Computed values

Compound  Symmetry  System  Method  Remark  Result  experimental value
Bi2YS4Cl  C2/m  at 1.5 GPa  HSE06  -  a-axis length 12.65 Å; unit-cell edge length b 3.938 Å; unit-cell parameter c 8.398 Å; crystallographic density D_x 5.848 g/cm³; average nearest-neighbor distance 2.743 Å  -
tetragonal perovskite potassium manganese trifluoride  I4/mcm  under uniaxial strain of +1.5% in the [001] direction  PBEsol  not the ground state  a-axis length 5.836 Å; unit-cell parameter c 8.543 Å; crystallographic density D_x 3.448 g/cm³; average nearest-neighbor distance 2.231 Å; smallest first-neighbour distance of fluorine 2.091 Å; longest center-to-vertex distance in the F coordination polyhedron 2.136 Å  unstrained KMnF3 (cubic perovskite, Pm-3m): density 3.409 g/cm³ (298 K, X-ray density); unstrained KMnF3 (tetragonal, below Tc1, I4/mcm): a = 5.885, c = 8.376 Å (95 K)